crystal & space group & functional & near-Fermi-level density of states (DOS, window half-width ≈ 0.4 eV) [states/eV per atom] & Sc$_2$TaC$_2$–Sc$_2$TaB$_2$ mixing energy (C2/c endmembers as reference) [meV/atom] \\
\hline
Sc$_4$Ta$_2$B$_3$C & P1 & HSEsol & 0.444 & -2.556 \\